Simulation summary

crystal; symmetry; method; formation energy [eV per atom]
PdFePt2Ni4; Pmmm; PET-OMat-S (machine-learned potential); -0.1
orthorhombic Ag5PS4Cl2; Amm2; LAK; -0.5
SrAg4PSb; R3m; PET-MAD-S 1.6 (machine-learned potential); -0.3
InGaAsBi; Pmm2; WC; 0.0